First-principles data

Crystal	System	Functional	Remark	Result
c-SrTiO<sub>3</sub>:Sb (Pm-3m) with Sb_Ti on 12.5% of Ti sites, 2.1×10²¹ cm⁻³	periodically repeated neutral dopants, lattice constants fixed at the undoped r2SCAN values, no SOC	HSE06 on r2SCAN geometries	not checked against measurements	theoretical band gap of the undoped host 3.307 eV
InP (F-43m) at a substitutional Al doping level of 6.1×10²⁰ cm⁻³ (In-site dopant fraction x = 3.12%)	non-SOC calculation, ordered array of charge-neutral dopants, undoped r2SCAN+rVV10 cell parameters	LAK on r2SCAN geometries	not checked against measurements	theoretical band gap of the undoped host 1.599 eV; theoretical gap between the doped cell's filled and empty bands (at the sampled k-points) 1.623 eV
2H polytype of WSe<sub>2</sub> (P63/mmc) with titanium replacing 12.5% of the tungsten (2.0×10²¹ dopant atoms per cm³)	layered crystal in bulk form, neutral dopant superlattice, r2SCAN+rVV10 cell parameters of the undoped host, SOC excluded	r2SCAN on r2SCAN+rVV10 geometries	not checked against measurements	theoretical band gap of the undoped host 1.136 eV
BAs (F-43m) with Be on 1.56% of the B sites (5.7×10²⁰ cm⁻³)	periodic array of neutral dopants, at the undoped r2SCAN lattice, no spin-orbit coupling	TASK on r2SCAN geometries	not checked against measurements	theoretical band gap of the undoped host 1.574 eV
c-SrTiO<sub>3</sub>:Ce (Pm-3m) with Ce_Ti on 6.25% of Ti sites, 1.0×10²¹ cm⁻³	periodically repeated neutral dopants, lattice constants fixed at the undoped r2SCAN values, no SOC	HSE06 on r2SCAN geometries	not checked against measurements	theoretical band gap of the undoped host 3.306 eV